formula; symmetry; case; method; result; expt.
gamma-sodium metaaluminate; -; -; DFT (r2SCAN); formation enthalpy -2.8 eV atom⁻¹; NaAlO2 (Pna21): formation enthalpy = -1133.1 kJ/mol (298 K)
SrLa2Y2Al2SiO12; I4_1/acd, tetragonal; -; an estimate of Ce³⁺'s light (r2SCAN+U ΔSCF and a learned potential's force constants, scaled to measurement); estimated Ce³⁺ 5d→4f emission energy 2.19 eV; -
Ba2Mg2Pd3Ag12; R-3m, rhombohedral; -; r2SCAN-L; calculated VBM–CBM gap 0.0 eV; -
B2AsP; I-42d, tetragonal; -; r2SCAN+rVV10; average volume per atom 13 Å^3/atom; -
InAl2Sb3; Cmc2_1, orthorhombic; -; r2SCAN+rVV10; K_0 54 GPa; -
BaRhPd7Bi24; R3, rhombohedral; -; r2SCAN+rVV10; formation enthalpy -0.2 eV atom⁻¹; -
TiP2; Pnma; (210) surface; BEEF-vdW, on RPBE's structures; CO adsorption energy (BEEF-vdW) -1.00 eV; -
Rh4Sb3Te5; R3, rhombohedral; -; DFT (r2SCAN); formation enthalpy -0.5 eV atom⁻¹; -